First-principles data

cubic double perovskite strontium aluminum niobate, Ir on the Nb site, 1 of 4 replaced
functional: r2SCAN
ΔE_sub: 8.75 eV

monoclinic Bi1 Na2 O4 Sb1 [C2], N on the O site (3-fold site), 1 of 16 replaced
functional: r2SCAN
ΔE_sub: 4.58 eV

tetragonal magnesium zinc oxide Mg2ZnO3 [P42/mmc], Cd on the Zn site, 1 of 8 replaced
functional: PET-OMat-S (machine-learned potential)
ΔE_sub: 1.05 eV

AgInGa5 [P4/mmm], Pd substituting for Ag, 1 in 8
functional: PBEsol
ΔE_sub: -1.16 eV

hexagonal titanium iron phosphide TiFeP [P-62m], S on the P site (next to 3 Fe and 6 Ti), 1 of 9 replaced
functional: r2SCAN
ΔE_sub: 0.47 eV

gamma-Ti3O5 [C2/c], Pt substituting for Ti (site 2 of 2), 1 in 12
functional: r2SCAN
ΔE_sub: 6.10 eV

monoclinic gadolinium niobate [C2/c], Br on the O site (3-fold site), 1 of 16 replaced
functional: HSE06
remark: doubtful: it includes the strain energy of another functional's geometry
ΔE_sub: 5.34 eV

trigonal Ge1 Se10 Sn4 [P-3m1], In on the Sn site (site 2 of 2), 1 of 12 replaced
functional: r2SCAN
remark: doubtful: it includes the strain energy of another functional's geometry
ΔE_sub: 0.36 eV

tetragonal gallium aluminum arsenide Ga3Al4As7 [I-4m2], Sn on the Ga site (site 1 of 2), 1 of 6 replaced
functional: r2SCAN
ΔE_sub: 1.84 eV

Ca2AsH [Cmcm], Sc substituting for Ca (12-fold site), 1 in 16
functional: r2SCAN
ΔE_sub: 0.63 eV

monoclinic Ca6Mg5Al intermetallic [C2/m], Zn on the Mg site (site 1 of 3), 1 of 10 replaced
functional: r2SCAN
remark: doubtful: it includes the strain energy of another functional's geometry
ΔE_sub: -0.20 eV

hexagonal At3 Ca1 Cs1 [P63/mmc], Rb on the Cs site, 1 of 6 replaced
functional: r2SCAN
remark: doubtful: a reported test of magnetic order or of stability may not show what is said of it
ΔE_sub: 0.35 eV

ZrNi2Si2 [I4/mmm], Zn substituting for Ni, 1 in 10
functional: vdW-DF2
remark: doubtful: it includes the strain energy of another functional's geometry
ΔE_sub: 0.91 eV

cubic MoCr2 intermetallic [Fd-3m], W on the Cr site, 1 of 16 replaced
functional: r2SCAN-L
ΔE_sub: 0.51 eV

monoclinic As2 Ba1 Sb1 [C2/m], Bi on the Sb site, 1 of 8 replaced
functional: PBEsol
ΔE_sub: 0.22 eV

hexagonal titanium tantalum aluminum carbide TiTaAlC [P-6m2], N on the C site, 1 of 8 replaced
functional: PET-OMAD-S (machine-learned potential)
ΔE_sub: -1.55 eV

monoclinic Ba4SrAu intermetallic [P21/m], Ga on the Au site, 1 of 4 replaced
functional: r2SCAN+D3(BJ)-ATM
remark: doubtful: the cells may be in different spin or electronic states, so their differences needn't come from the stated change
ΔE_sub: 0.15 eV

tetragonal copper aluminum disulfide [P-4m2], O on the S site, 1 of 32 replaced
functional: LDA
remark: doubtful: it includes the strain energy of another functional's geometry
ΔE_sub: -1.87 eV

rhombohedral W3Mo3Al2 intermetallic [R32], Ga on the Al site, 1 of 8 replaced
functional: HSE06
ΔE_sub: 0.33 eV

Yb3Cu4Si4 [C2/m], Bi substituting for Si (6-fold site), 1 in 12
functional: MACE-MPA-0 (machine-learned potential)
ΔE_sub: 0.15 eV

chalcopyrite silver gallium sulfide, P on the Ag site, 1 of 10 replaced
functional: r2SCAN+rVV10+SOC
ΔE_sub: 2.67 eV

Ru6CoAg [P4/mmm], Au substituting for Ag, 1 in 4
functional: PET-OMat-S (machine-learned potential)
ΔE_sub: -0.76 eV

cubic TiMoMn4 intermetallic [F-43m], Cu on the Mn site, 1 of 16 replaced
functional: LDA
remark: doubtful: it includes the strain energy of another functional's geometry
ΔE_sub: 0.61 eV

BaCaAg2Zn2 [C2/m], Sr substituting for Ca, 1 in 4
functional: r2SCAN
ΔE_sub: 0.25 eV

tetragonal Nb3Ir4Zn intermetallic [P4/mmm], Rh on the Ir site (next to 4 Ir and 8 Nb), 1 of 16 replaced
functional: PBEsol
ΔE_sub: 0.16 eV

beta-aluminum titanate [Cmcm], Cr on the Ti site, 1 of 6 replaced
functional: PBEsol
ΔE_sub: 3.99 eV

Ca4Al3Si [Pmm2], As substituting for Si, 1 in 4
functional: r2SCAN
ΔE_sub: -1.40 eV

orthorhombic Ga1 In5 P2 Sb4 [Pmm2], Cd on the In site (site 4 of 5), 1 of 10 replaced
functional: PBEsol
remark: doubtful: it includes the strain energy of another functional's geometry
ΔE_sub: 0.38 eV

YHfIr2 [P4/mmm], Nb substituting for Hf, 1 in 8
functional: vdW-DF
remark: doubtful: it includes the strain energy of another functional's geometry
ΔE_sub: 1.50 eV

tetragonal Lu2Au2In intermetallic [P4/mbm], Zn on the Au site, 1 of 12 replaced
functional: HSE06
ΔE_sub: 0.96 eV

Cl2 P1 Rh1, As on the P site in a sheet, 1 of 9 replaced
functional: r2SCAN
ΔE_sub: 0.61 eV

orthorhombic CaTi3Bi4 intermetallic [Fmmm], Ta on the Ti site (site 2 of 2), 1 of 12 replaced
functional: HSE06
ΔE_sub: 0.88 eV